{"formula": "IrO2", "sg": "P42/mnm", "case": "Ag on Ir's site", "xc": "r²SCAN", "Bader charge of Ag [e]": 1.22, "magnetic moment of Ag [μB]": 0, "relaxation volume [Å³]": 4.8, "shortest Ag-O distance [Å]": 2.01}
{"formula": "an extra Ag atom in amorphous Si4O5N2", "case": "charge +1, mean over cells' lowest sites", "xc": "r²SCAN", "remark": "a learned potential made the glass", "Bader charge of Ag [e]": 0.67, "net spin moment [μB]": 0.0}